Calculated properties

A Zn atom occupying an In lattice site in ordered In$_{0.5}$Al$_{0.5}$P (P$\bar{4}$m2, no. 115) was studied in DD-RSH-CAM (remark: this charge state isn't settled), where its d$_{min}$(Zn–P), q = 0 equals 2.39 Å, its zinc displacement from the lattice site in the 0 charge state equals 0.07 Å, its d$_{min}$(Zn–P), q = -1 equals 2.42 Å and its zinc displacement from the lattice site in the -1 charge state equals 0.01 Å.